With B3LYP-D4/C-PCM, we obtain for Si–O hydrolysis (cluster: Si(OH)2F-OSiH3, model for: SiO2, reagent and solvent: water) (3 further explicit waters, in pure water, associative path) (remark: this method missed its lab check) a free energy difference at 25 °C between the two points that fix the ωB97M-V barrier (upper minus lower) of 59.2 kJ mol⁻¹.
Calculations on the aqueous cleavage of the In-O bond of In(OH)2(H2O)-OZn(OH)(H2O)2 (a cluster model of an oxide of In, Ga, Zn or Sn, such as IGZO or ITO) by H2O2 (keeping its O-O bond) (3 further explicit waters, etchant at 1 mol/L, a path on which the metal first binds the new group) with B3LYP-D4/C-PCM (remark: this method missed its lab check; the metal has fewer neighbors than in many solids, so may react far more easily than its film; the metal may hold too few waters; ωB97M-V's barriers on metals are below measured ones; forms with a further bridge, which can be much lower, were left out) yield a free energy difference at 25 °C between the two points that fix the ωB97M-V barrier (upper minus lower) of 36.2 kJ mol⁻¹.